Computed values

Crystal	Symmetry	Case	Method	Result
cubic HfPtSi	F4̄3m	-1% axial strain in the [001] direction	GGA-PBEsol	calculated bandgap energy 1.23 eV
tetragonal Cd₃Sn₂SeTe₄	I4mm	-	GGA-PBEsol	lowest optical phonon frequency at Γ (imaginary shown as negative) -45.18 cm⁻¹